DFT results

DD-RSH-CAM with spin-orbit coupling run on cubic Mg3AsBr3 (space group Pm-3m) finished: offset of the lowest direct gap above the band gap calculated with DD-RSH-CAM = 0.07 eV
r2SCAN+rVV10 run on monoclinic Ti6C3O4 (space group C2/m) finished: heat of formation = -2.22 eV/atom